protonolysis reaction Zr(OH)₂Cl₂(g) + H₂O(g) → Zr(OH)₃Cl(g) + HCl(g) by transition-state theory with Eckart tunneling on CCSD(T)//ωB97X-D3(BJ) (remark: the same calculation in ωB97M-V missed its lab check on rates; its basis overbinds saddles with such heavy atoms, so the barrier is probably too low) → log10 k at 100 °C (high-pressure limit, k in cm³ molecule⁻¹ s⁻¹) -16.7, log10 k at 200 °C (high-pressure limit, k in cm³ molecule⁻¹ s⁻¹) -15.9, log10 k at 300 °C (high-pressure limit, k in cm³ molecule⁻¹ s⁻¹) -15.4, log10 k at 400 °C (high-pressure limit, k in cm³ molecule⁻¹ s⁻¹) -15.0
breaking of the Ti-N bond of the N-rich Ti nitride cluster model Ti(NH₂)₃-NHTi(NH₂)₃ by HCl in water, reactants plus 3 explicit H2O, preformed etchant complex conc. 1 M, direct non-adduct route by LC-ωPBE-D3(BJ)/SMD//B3LYP-D4 (remark: this method missed its lab check; the change with temperature is unreliable; the metal has fewer neighbors than in many solids, so may react far more easily than its film; the metal may hold too few waters; ωB97M-V's barriers on metals are below measured ones; forms with a further bridge, which can be much lower, were left out) → log10 of the per-bond transition state theory rate in s⁻¹ at 80 °C with 1 M preformed etchant complex 1.8
(21-31) twin boundary in hcp ruthenium containing cobalt impurities, occupying Ru lattice sites, 3.21 solutes per nm² by r2SCAN + Landauer transport (remark: this method missed its lab check on pure metals' clean boundaries; what a magnetic solute adds depends strongly on the functional; the functionals differ on the solute's moment; may not be converged) → excess specific resistance relative to the clean boundary 0.023 fΩ m², AR 0.790 fΩ m², mean electron reflectance 54.5 %, G/A (Landauer) 0.6896 ×10¹⁵ S/m²
amorphous oxide of In and Ga in the atomic ratio 1:5, O atom (bonded to 1 In and 2 Ga; 3.92 Å from the defect) at an O vacancy (charge 0; the missing O was bonded to 3 Ga; nearest metals Ga at 1.9 Å, Ga at 2.2 Å, Ga at 2.4 Å, Ga at 2.6 Å and Ga at 3.9 Å) by r²SCAN (remark: not checked against measurements; a learned potential made the glass; with the core hole its sign may differ) → initial-state O 1s core-level binding energy shift relative to the O average in the defect-free film -0.26 eV, initial-state ΔBE(O 1s) vs. the same atom without the defect 0.31 eV
4H-silicon carbide, interstitial P by DD-RSH-CAM (remark: a lower state may be missing; the guest may have taken a host atom's site; an unsure finite-size correction; this method missed its lab check) → ε(5+/3+) − Ev 0.61 eV, Ec − ε(5+/3+) 2.73 eV
uncovered (110) surface of SnO₂ with the rutile structure, ordered monolayer of the thiol C7H8S (R-SH → RS* + H*, R = benzyl, H* on a surface anion) by BEEF-vdW on rev-vdW-DF2 geometries (remark: this kind of calculation missed its lab check; sensitive to the slab's thickness) → coverage Γ of lowest E per molecule (tested at 2.33, 3.11 and 4.66) 2.33 molecules/nm²
hafnium–mercury neutral-atom pair in isolation, energies in the center-of-mass system, classical scattering by the repulsive branch of the lowest state identified by scalar-relativistic LDA (remark: not checked against measurements) → momentum-transfer cross section at 100 eV 5.59 Å², momentum-transfer cross section at 300 eV 3.69 Å², momentum-transfer cross section at 1000 eV 2.20 Å², momentum-transfer cross section at 3000 eV 1.30 Å²
solid C10H30O11Si8 (SMILES C[Si]1(C)O[Si]2(C)O[Si]3(C)O[Si](C)(C)O[Si]4(C)O[Si](C)(O2)O[Si](C)(O1)O[Si](C)(O3)O4), molecular crystal, space group Pnna, 8 formula units per primitive cell by rev-vdW-DF2 → density ρ 1.474 g/cm^3, smallest unit cell dimension 8.410 angstrom, intermediate lattice parameter 16.726 angstrom, largest lattice constant 35.293 angstrom
alpha-quartz silica, substitutional P impurity at the Si site paired with interstitial H, N↑ − N↓ equivalent to 1 μB at q = -1 and 0 μB at q = -2, higher-lying local minimum at q = -2 by HISS (remark: one charge is never the lowest (negative U); a lower electronic state was found; the pair isn't bound at some charges; such values missed their lab check) → E(q = -1, Req of q = -2) − E(q = -1, Req of q = -1) 2.76 eV, E(q = -2, Req of q = -1) − E(q = -2, Req of q = -2) 2.41 eV
Ni(CH₂CHCH)(a) → Ni(a) + CH₂CHCH(a) on the Ni₂Al₃(10-11) surface terminated by Al by r2SCAN+rVV10//rev-vdW-DF2 (remark: this method puts whole depositions too far uphill) → reaction energy at infinite separation of the adsorbed species 0.29 eV
CoSi (cobalt monosilicide) (space group P2₁3, cubic), interstitial He, p(He) = 1 bar, compound formation neglected by r2SCAN+rVV10 on rescaled r2SCAN geometries (remark: not checked against measurements) → log10 of the equilibrium concentration of dissolved He in atoms per host atom at 100 °C -88.8, log10 of the equilibrium concentration of dissolved He in atoms per host atom at 400 °C -51.9, log10 of the equilibrium concentration of dissolved He in atoms per host atom at 800 °C -34.8
Si (silicon) (space group Fd-3m, cubic), Ca_i at the core of the undissociated screw dislocation, Burgers vector 1/2⟨110⟩, line along ⟨110⟩, core structure: glide set, reconstructed with a double period, one defect per 15.4 Å of line by HSE06 on r2SCAN geometries (remark: the same calculation in r2SCAN missed its lab check) → dislocation binding energy for a Fermi level 0.22 eV above the valence band maximum, positive if attractive 2.04 eV, dislocation binding energy for a Fermi level 0.95 eV above the valence band maximum, positive if attractive 2.47 eV
beta-gallium oxide, substitutional Ca impurity at the Ga site paired with a substitutional Ge impurity at the Ga site, lowest formation energy configuration for each q by HSE06 (remark: not checked against measurements) → ε(+/0) − Ev 0.51 eV, pressure coefficient of the (+1/0) charge transition level with respect to the valence band edge -6 meV/GPa, pressure derivative of the (+1/0) level depth below the conduction-band minimum 52 meV/GPa
monoclinic As2Se3 (space group P21/c), interstitial Ag by HSE06 (remark: a lower state may be missing; less sure for a partly filled d or f shell; this method missed its lab check) → ε(+/−) − Ev 1.76 eV, Ec − ε(+/−) 0.28 eV
Al_In + F near the interface of amorphous HfO₂ on amorphous In₂O₃, in the amorphous In₂O₃, 3.0 Å away from interface 1 by HSE06 (remark: one site in one model) → net spin magnetic moment in charge state 0 1 μ_B, maximum Hirshfeld spin moment on a single atom (O), charge state 0 0.53 μ_B
reaction of Ge(OH)–OGeOH (model compound for GeO) with HF and the H₃O⁺ ion that cleaves the Ge–O linkage in water, associative mechanism, 3 additional explicit waters, preformed etchant complex at 1 mol/L by ωB97M-V/SMD//B3LYP-D4 (remark: this method missed its lab check; the change with temperature is unreliable) → Gibbs free energy barrier at 80 °C (largest rise from the reactants or any preceding minimum) 25.8 kJ/mol, log10 of the per-bond transition state theory rate in s⁻¹ at 80 °C with 1 M preformed etchant complex 9.0
gas-phase protolysis Ir(EtCp)(CO)2 + HCOOH → Ir(HCOO)(CO)2 + EtCpH, EtCpH: 1-ethylcyclopentadiene by transition-state theory with Eckart tunneling on PW6B95-D3(BJ)//ωB97X-D3(BJ) (remark: the same calculation in ωB97M-V missed its lab check on rates; part of the path wasn't followed, so the barrier may be higher) → log10 k at 100 °C (high-pressure limit, k in cm³ molecule⁻¹ s⁻¹) -28.8, log10 k at 200 °C (high-pressure limit, k in cm³ molecule⁻¹ s⁻¹) -26.0, log10 k at 300 °C (high-pressure limit, k in cm³ molecule⁻¹ s⁻¹) -24.1, log10 k at 400 °C (high-pressure limit, k in cm³ molecule⁻¹ s⁻¹) -22.8
amorphous oxide of In and Ga in the atomic ratio 1:2, O atom (bonded to 1 In and 2 Ga; to 2 In and 1 Ga without the defect; 3.91 Å from the defect) at interstitial H (charge -1; as a hydroxyl; nearest metals Ga at 2.3 Å, In at 2.5 Å, In at 2.5 Å, In at 2.8 Å and Ga at 3.1 Å) by r²SCAN (remark: not checked against measurements; a learned potential made the glass; metals trap two of the electrons, and in HSE06 such forms are almost never as stable as charge +1; includes a lasting rearrangement of the glass; without the cell's charged background, about 0.2 eV higher per unit of positive charge; with the core hole its sign may differ) → initial-state O 1s core-level binding energy shift relative to the O average in the defect-free film -0.59 eV, initial-state ΔBE(O 1s) vs. the same atom without the defect -0.66 eV
TiSi₂ (titanium disilicide) (space group Fddd, orthorhombic), substitutional Ca impurity at the Si site by r²SCAN → q_Bader(Ca) 1.06 e, local magnetic moment on Ca 0 μ_B, relaxation volume ΔV_rel 15.7 Å³, d_min(Ca-Ti) 2.71 angstrom, d_min(Ca-Si) 2.75 angstrom
cubic Y2O3 (space group Ia-3), Al on Y's site next to interstitial O, charge +2, C1 symmetry, atom: the defect's O, with 2 O, 1 Al and 1 Y as neighbours by r²SCAN → Einstein wavenumber ν̃_E in the stiffest direction with the remaining atoms held fixed 705 cm^-1, single-atom vibrational frequency along the axis of intermediate stiffness with all other atoms frozen 498 cm^-1, lowest principal Einstein frequency of the atom with the rest of the lattice held fixed 363 cm^-1
tetragonal BaTiO3 (space group P4mm), Ir on Ti's site by r2SCAN with HSE06 band edges (remark: the perfect host is probably unstable at 0 K; a further charge may be stable) → highest stable defect charge state 3 e, lowest thermodynamically stable charge state -1 e
substitutional F at the O site in amorphous InGaZnO₄ quenched at 3 K/ps, O site originally coordinated by Ga (1.85 Å) and three Zn (2.03, 2.07 and 2.09 Å) by HSE06 (relaxed in HSE06) (remark: a learned potential made the glass; not checked against measurements; one site in one model) → Fermi level, counted upwards from the conduction band minimum, at which the ion takes two electrons and parts into a neutral O vacancy and a distant ion (charge +1) 0.89 eV
a free-standing (111) film of 6 cation layers cut from polar orthorhombic (Pca21) ZrO2, polar axis c, with 1 × (OH⁻ added on the positive face and H⁺ added on the negative face), doped with 1 Ti for Zr per 46 Å² cell, dopants in the outermost cation layer at the polarization's negative face by r2SCAN on r2SCAN+rVV10 geometries (remark: the same calculation in r2SCAN+rVV10 missed its lab check) → ΔE_seg(Ti) referenced to the slab centre (favourable if < 0) -0.237 eV per Ti
otherwise clean GaN(10-10) surface, reaction H* + H* → H2(g) (recombinative desorption) at two bonded surface atoms (In-H and N-H), surface cell area 1.32 nm² by rev-vdW-DF2//r2SCAN+rVV10 (remark: not checked against measurements) → ΔE_rxn (separated products) 2.05 eV
TiN (titanium nitride) (space group Fm-3m, cubic), brittle cleavage along a (100) sheet of Nb solutes occupying Ti lattice sites, Nb coverage 2.79 nm⁻², i.e. 1 per 4 surface primitive cells, neutral supercell, 2.12 Å interplanar spacing at the cut, both fracture faces terminated by Ti and N by r²SCAN (remark: not checked against measurements) → segregation energy per Nb atom from the bulk to the relaxed fracture surface (negative for an embrittler) -0.21 eV, relative change in relaxed W_sep vs. the pure crystal -3.2 %, ideal work of separation to form two relaxed surfaces 2.86 J/m2
protonolysis reaction RuH₂(O)F₂(g) + H₂(g) → RuH₃(O)F(g) + HF(g) by PBE0-D3(BJ) on a saddle from the learned potential OrbMol-v2 (remark: not checked against measurements; DFT didn't confirm this saddle; a species has a lower, rearranged form) → saddle-point electronic energy on the singlet PES relative to the reactant asymptote 101.4 kJ/mol
O interstitial near the amorphous Al₂O₃/amorphous InGa₃Zn₂O₈ interface, 0.8 Å from interface 1 on the a-InGa₃Zn₂O₈ side, q = +1: 1 O + 1 Zn neighbours, q = -2: 1 Al + 1 Ga + 1 Zn neighbours by TASK (remark: one site in one model; a metastable level in HSE06; includes a wider rearrangement of the stack; the defect moves or rebonds away from this site; its depth differs with its charge; the same calculation in HSE06 missed its lab check) → Fermi level above the amorphous InGa₃Zn₂O₈ VBM at which charge states 0 and -1 have equal formation energy 1.51 eV
reaction H₂* → 2 H* on Mo(321) precovered with 1.8 PhEt per nm², 1.67 nm² cell, PhEt: ethylbenzene by optB88-vdW//rev-vdW-DF2 (remark: the same calculation in rev-vdW-DF2 missed its lab check on clean surfaces' barriers; it may split as it lands) → reaction barrier measured from the adsorbed reactant 0.02 eV
Al₂O₃(1-102) (α phase, clean surface), ordered monolayer of the alcohol C8H18O (R-OH → RO* + H*, R = octyl, H* on a surface anion) by rev-vdW-DF2 (remark: not checked against measurements; a small difference, which magnifies errors) → incremental reaction energy per added molecule (2.74 → 4.11 nm⁻², negative if exothermic) -2.6 eV
zinc-blende GaP (space group F-43m), Sb on Ga's site, charge -1, spin 1/2, about C3v symmetry, nucleus: P with 4 Ga at 2.34 to 2.36 Å, 5.51 Å from the atom with the most spin, mean of 3 alike by PBEsol on HSE06 geometries (remark: the isotropic part lacks core polarization; in a test radical the isotropic part was over 25% off the all-electron value) → isotropic ³¹P hyperfine coupling constant 50.5 MHz, ³¹P anisotropic hyperfine coupling constant b (A∥ = a + 2b) 2.42 MHz
wurtzite aluminum nitride, substitutional Ti impurity at the Al site paired with a substitutional Zn impurity at the Al site, charge -1, spin 1/2, about Cs symmetry, nucleus: Al with 4 N at 1.85 to 1.90 Å, 3.19 Å from the atom with the most spin, mean of 2 alike by r2SCAN on HSE06 geometries (remark: the isotropic part lacks core polarization) → ²⁷Al Fermi contact coupling A_iso 13.3 MHz, axial part b of the aluminum-27 hyperfine interaction (A∥ = A_iso + 2b) 1.01 MHz
borophosphosilicate glass (BPSG) with 3 B and 2 P atoms per 14 Si atoms (Si₂₈B₆P₄O₇₅ cell), reaction B-O + CH3OH → B-OCH3 + H-O of one molecule with one B-O bond, one representative bond, r = 1.36 Å, attacked atom B (neighbors O ×3), leaving atom O (neighbors B ×1, Si ×1, bond angle 124°) by r2SCAN+rVV10 (remark: this method missed its lab check on reaction energies; the glass is a bond-switching model) → ΔrE relative to the infinitely separated molecule and glass, negative if exoergic -0.07 eV